Calculations on a neutral Al vacancy defect (next to 6 Al, 2 Co and 6 Ru) in RuCoAl$_{2}$ [Pmm2] (24-atom cell, chemical potentials of the pure elements) with r²SCAN+SOC yield a defect formation energy of 4.54 eV.
With r2SCAN meta-GGA, we obtain for Re incorporated on the Mn sublattice in WMn$_{4}$Al [F$\bar{4}$3m] (1 out of 16) (remark: doubtful) a net spin moment of the cell of 18.62 μB.